{"compound": "MgF2(110)", "system": "ligand transfer F* + Al(CH3)3 → CH3* + AlF(CH3)2, which hands CH3 to a top Mg atom (originally bonded to 5 F), 1.58 nm² cell", "method": "r2SCAN+rVV10", "zero-point correction to the adsorption energy before reaction [eV]": 0.02, "zero-point correction to the reaction energy (from the separated reactants to the separated products) [eV]": 0.01}
{"compound": "N₂O adsorbed on hydroxylated monoclinic HfO₂(1̄11) with 2.3 × 10¹⁴ terminal and 2.3 × 10¹⁴ bridging OH per cm²", "system": "0.76 intact molecules per nm²", "method": "RPBE-D3//r2SCAN+rVV10", "remark": "not checked against measurements", "adsorption energy (negative if bound) [eV]": -0.35}
{"compound": "Al(CH₃)F* dissociation into AlF* and CH₃* on the Al/Ni-terminated NiAl(110) surface", "method": "rev-vdW-DF2", "remark": "this method missed its lab check", "activation barrier from the adsorbed reactant [eV]": 0.91}
{"compound": "copper", "space_group": "Fm3̄m", "system": "substitutional-interstitial Ru-C pair (Ru on the Cu site), 108-atom host supercell", "method": "RPBE on rescaled r2SCAN geometries", "remark": "not checked against measurements", "binding energy (of the most stable configuration found, positive if they attract) [eV]": 1.059}
{"compound": "reaction [B(OH)F₂–F]⁻(aq) + H2O (B–F bond scission)", "system": "3 further explicit waters, in pure water, dissociative path", "method": "ωB97M-V/SMD//B3LYP-D4", "remark": "this method missed its lab check; rough, as its top isn't a saddle", "Gibbs energy barrier at 25 °C (largest rise from the reactants or any minimum reached first) [kJ/mol]": 91.2, "log10 of the Eyring rate per bond in s⁻¹ (25 °C, in pure water)": -3.2}
{"compound": "thermal ALD of CoAl on Al/Co-terminated CoAl(110) from Co(iPr-amd)2, then Al(CH3)3, then H2", "system": "doses: 10 Pa for 2 s then 100 Pa for 10 s then 100 Pa for 10 s, with 5 s purges, iPr-amd: N,N'-diisopropylacetamidinate", "method": "a mean-field microkinetic model on rev-vdW-DF2 (worse than guessing on published processes)", "remark": "this model missed its lab check; the precursor already loosens a ligand as it lands; the model has no sink for the precursor's carbon, so any that stays limits growth; no growth of CoAl, with solid AlN favoured; that may be false, as this functional puts deposition too far uphill", "net Al growth per cycle (100 °C) [atoms/nm²]": 0.00, "net Co growth per cycle (100 °C) [atoms/nm²]": 0.00}
{"compound": "AlN(0001) with θ(NH₂) = 0.75 and θ(NH₃) = 0.25 per top-layer Al atom", "system": "bis(tert-butylimido)bis(dimethylamido)molybdenum adsorbed, surface cell area 1.00 nm²", "method": "transition-state theory on rev-vdW-DF2//r2SCAN+rVV10", "remark": "not checked against measurements; crowded by its periodic images; the polar slab has an unscreened field", "Arrhenius activation energy of molecular desorption (250 °C) [eV]": 0.76, "log10 of the rate constant of molecular desorption in s⁻¹ (150 °C)": 9.7, "log10 of the rate constant of molecular desorption in s⁻¹ (250 °C)": 11.5, "log10 of the rate constant of molecular desorption in s⁻¹ (350 °C)": 12.7}
{"compound": "a-Al₂O₃ (7.2 OH/nm²)", "system": "Ga atom (bonded to 3 C, and to O of the surface) of intact adsorbed GaMe3, surface coverage 0.90 nm⁻²", "method": "r2SCAN+rVV10", "remark": "one small patch, and a learned potential made the glass; the surface is metastable, as it has a lower form; a bond of the surface opens", "shortest bond length Ga-C [Å]": 1.97, "longest bond length Ga-C [Å]": 1.99, "bond length Ga-O (to the surface) [Å]": 2.06, "height above the adsorbate-free surface's top heavy atom [Å]": 1.1}
{"compound": "solid Ga2(tmeda)(Me)6", "system": "P21/c molecular crystal with 2 formula units in the primitive unit cell", "method": "rev-vdW-DF2", "density [g/cm³]": 1.317, "lattice constant along the unique axis [Å]": 7.346, "lowest optical phonon wavenumber at Γ [cm-1]": 23}
{"compound": "InGaZnO₄ with an amorphous structure", "system": "O atom (bonded to 2 In, 1 Ga and 1 Zn; 3.63 Å from the defect) at an O vacancy (charge 0; the missing O was bonded to 3 In and 1 Ga; nearest metals Ga at 1.8 Å, In at 2.0 Å, In at 2.3 Å, In at 2.6 Å and Ga at 3.6 Å)", "method": "r²SCAN", "remark": "such values missed their lab check; a learned potential made the glass; it may ionize in a larger cell", "quadrupole coupling C_Q of ¹⁷O [MHz]": 4.04, "field-gradient asymmetry η": 0.68}
{"compound": "Ge (Fd-3m) with Bi on 0.463% of the Ge sites (2.0×10²⁰ cm⁻³)", "system": "periodic array of neutral dopants, at the undoped r2SCAN lattice, no spin-orbit coupling, conduction band edge taken at L", "method": "TASK on r2SCAN geometries", "remark": "the same calculation in HSE06 missed its lab check; the band edge that is followed isn't the host's outermost in this method", "calculated change in the band gap on doping (between the host-like band edges) [eV]": -0.023}
{"compound": "Hf₀.₅Zr₀.₅O₂:Be (3.12 cat%) in the monoclinic P21/c phase with compensating V_O on 1.56% of sites", "system": "relaxed lattice parameters and positions (zero stress), one Zr₁₆Hf₁₅BeO₆₃ SQS, no configurational averaging", "method": "DFT-LDA", "mean static permittivity (at fixed strain)": 18.1, "lowest principal static permittivity (at fixed strain)": 14.9, "middle principal static permittivity (at fixed strain)": 19.1, "highest principal static permittivity (at fixed strain)": 20.2}
{"compound": "Si-H bond cleavage in Si(SiH₃)(OH)₂-H (Si cluster model) by aqueous HF", "system": "3 additional explicit water molecules, 1 M etchant, associative mechanism", "method": "LC-ωPBE-D3(BJ)/SMD//B3LYP-D4", "remark": "this method missed its lab check; the change with temperature is unreliable", "log10 of the Eyring rate per bond in s⁻¹ (80 °C, 1 mol/L of etchant)": 1.2}
{"compound": "Pd₂Be", "space_group": "I4/mmm", "system": "orientation-averaged, single crystal, diffuse surface scattering (p = 0)", "method": "PBEsol + a Boltzmann size-effect model", "remark": "not checked against measurements; its bulk resistivity comes from a calculation that missed its lab check", "thin-film resistivity at 295 K (5 nm thick) [μΩ cm]": 11.7, "thin-film resistivity at 295 K (10 nm thick) [μΩ cm]": 8.03, "thin-film resistivity at 295 K (20 nm thick) [μΩ cm]": 5.96, "thin-film resistivity at 295 K (50 nm thick) [μΩ cm]": 4.59}
{"compound": "gaseous CrF4", "system": "name: chromium tetrafluoride", "method": "ωB97M-V//ωB97X-D3(BJ)", "ground-state spin multiplicity": 3}
{"compound": "LaRuSi", "space_group": "P4/nmm", "system": "after r2SCAN structural relaxation", "method": "HSE06 + Boltzmann transport with a constant relaxation time", "remark": "the same calculation in r2SCAN missed its lab check on Hall coefficients for a constant mean free path; a component's sign depends on the scattering that is assumed", "ordinary weak-field Hall coefficient at 295 K (negative if electron-like) (field along a) [×10⁻¹⁰ m³/C]": -0.595, "ordinary weak-field Hall coefficient at 295 K (negative if electron-like) (field along c) [×10⁻¹⁰ m³/C]": 2.55, "ordinary weak-field Hall coefficient at 295 K (negative if electron-like) (averaged over directions) [×10⁻¹⁰ m³/C]": 0.455}